Q: What does r²SCAN-L give for a neutral Rh-site vacancy (V_Rh) in Ti₂Ru₃RhAl₂ [No. 25] (supercell size: 32 atoms)?
A: The density of states within about 0.4 eV of the Fermi energy is 0.364 states/eV per atom.

Task: estimate the HSE03 result for trititanium aluminide [No. 139].
Answer: density of states within about 0.4 eV of the Fermi energy 0.773 states/eV per atom

Task: estimate the MGGAC result for a neutral Ru vacancy (site 1 of 2) in Ti6Ru7Al16 [Fm-3m] (29-atom cell).
Answer: density of states within about 0.4 eV of the Fermi energy 0.675 states/eV per atom

Task: estimate the HSE result for LaRhNiSnSb [Cmme].
Answer: density of states within about 0.4 eV of the Fermi energy 0.430 states/eV per atom

Q: What does GGA-PBEsol give for HfTaNb₄B₈ [No. 12]?
A: The density of states within about 0.4 eV of the Fermi energy is 0.247 states/eV per atom and the enthalpy of mixing ΔH_mix from the Immm end members HfNb₂B₄ and TaNb₂B₄ is -2.568 meV atom⁻¹.

Q: What does HSE give for a neutral Al-on-Ba antisite (14-fold site) in Ba4SrGaAl5 [P-6m2] (44-atom cell)?
A: The density of states within about 0.4 eV of the Fermi energy is 0.502 states/eV per atom.

Task: estimate the r²SCAN result for neutral O at an interstitial site (Oᵢ) in In₅AlN₅As [No. 1] (supercell size: 24 atoms).
Answer: density of states within about 0.4 eV of the Fermi energy 0.056 states/eV per atom

Task: estimate the r²SCAN result for Ag replacing Au (Ag_Au) (site 2 of 3) in Sr₂Au₄CuSi₃ [No. 115] (1 out of 12).
Answer: density of states within about 0.4 eV of the Fermi energy 0.329 states/eV per atom

Task: estimate the r²SCAN result for a neutral Ni-site vacancy (V_Ni) in Mg₂Rh₅NiB₂ [No. 127] (supercell size: 40 atoms).
Answer: density of states within about 0.4 eV of the Fermi energy 0.525 states/eV per atom, spin polarization near EF -18.67 % and largest atomic spin magnetic moment 1.033 Bohr magnetons

Task: estimate the MS-PBEl result for Td-tungsten(IV) telluride.
Answer: density of states within about 0.4 eV of the Fermi energy 0.245 states/eV per atom

Q: What does GGA-PBEsol give for Ti3InN2 [P63/mmc]?
A: The density of states within about 0.4 eV of the Fermi energy is 0.514 states/eV per atom.

Task: estimate the r²SCAN+SOC result for La₂PtAu₃Al₄ [No. 115].
Answer: density of states within about 0.4 eV of the Fermi energy 0.523 states/eV per atom

Q: What does r²SCAN give for Ti₃CoNi₂ [No. 71]?
A: The density of states within about 0.4 eV of the Fermi energy is 0.799 states/eV per atom and the enthalpy of mixing ΔH_mix from the Immm end members TiCo and TiNi is 3.370 meV atom⁻¹.

Q: What does SG4 give for ZrSeTe [No. 8]?
A: The density of states within about 0.4 eV of the Fermi energy is 0.258 states/eV per atom.

Task: estimate the HISS result for a neutral Nb-site vacancy (V_Nb) in NbNi₂Sn [No. 225] (supercell size: 32 atoms) (remark: doubtful).
Answer: density of states within about 0.4 eV of the Fermi energy 0.294 states/eV per atom

Q: What does LDA give for Ir replacing Pt (Ir_Pt) in Mg₆Rh₂Pt [No. 164] (1 out of 4)?
A: The density of states within about 0.4 eV of the Fermi energy is 0.317 states/eV per atom.

Task: estimate the r²SCAN result for In3SbTe2 [C2/c].
Answer: density of states within about 0.4 eV of the Fermi energy 0.294 states/eV per atom

Task: estimate the HSE12s result for Ni₇Cu₅ [No. 25] (remark: doubtful: the run may have ended in a false, metastable or unconverged electronic or spin state).
Answer: density of states within about 0.4 eV of the Fermi energy 0.268 states/eV per atom, spin polarization near EF -8.24 % and largest atomic spin magnetic moment 1.007 Bohr magnetons

Task: estimate the optB88-vdW result for Ge replacing B (Ge_B) in In₂BNP₂ [No. 156] (1 out of 4).
Answer: density of states within about 0.4 eV of the Fermi energy 0.137 states/eV per atom

Task: estimate the r²SCAN+rVV10 result for a neutral Ga-on-Ge antisite in La3FeGa3Ge2 [P31m] (27-atom cell).
Answer: density of states within about 0.4 eV of the Fermi energy 0.515 states/eV per atom

Q: What does GGA-PBEsol give for Se replacing C (Se_C) (site 1 of 2) in TaNb₂CN₂ [No. 156] (1 out of 8)?
A: The density of states within about 0.4 eV of the Fermi energy is 0.321 states/eV per atom.

Task: estimate the HSEsol result for TaW₄N₅ [No. 187].
Answer: density of states within about 0.4 eV of the Fermi energy 0.369 states/eV per atom

Task: estimate the GGA-PBEsol result for a neutral Ta antisite on the Rh site (Ta_Rh) (next to 4 Rh, 4 Ta and 4 Ti) in Ti₂TaRh₃ [No. 123] (supercell size: 24 atoms).
Answer: density of states within about 0.4 eV of the Fermi energy 0.957 states/eV per atom

Q: What does BEEF-vdW give for TiTaW₂ [No. 216]?
A: The density of states within about 0.4 eV of the Fermi energy is 1.117 states/eV per atom.